DFT results

alpha-GaAgO<sub>2</sub>, uniaxial strain ε = +2% along [11-20]
functional: GW (G0W0 from HSE06)
calculated lowest direct bandgap: 3.803 eV
measured: unstrained GaAgO2 (β, Pna21): band gap 2.1 eV

monoclinic Ga<sub>5</sub>N<sub>2</sub>AsSb<sub>2</sub> (Cm)
functional: PBEsol
Debye characteristic temperature from elastic data: 327.8 K

rhombohedral Al<sub>2</sub>CaB<sub>2</sub>O<sub>7</sub> (R32)
functional: LDA
electron band mass: 0.55 mₑ

tetragonal Al<sub>4</sub>AgNi (P4/mmm)
functional: MACE-MPA-0 (machine-learned potential)
remark: without LO-TO splitting
highest Γ-point phonon frequency: 311 1/cm